Simulation summary

Compound & System & Theory & Al-As Wiberg bond order (bond to the leaving group) & Intrinsic atomic orbital partial charge on the central aluminum atom [e] & Leaving-arsenic IAO charge [e] \\
\hline
the first transition state in the aqueous cleavage of the Al-As bond of Al(OH)2(H2O)-AsH2 (a cluster model of AlAs) by water & 3 further explicit waters, in pure water, hydrolysis; at this point: Al-As breaks & ωB97M-V/SMD//B3LYP-D4 & 0.23 & 1.50 & -0.62 \\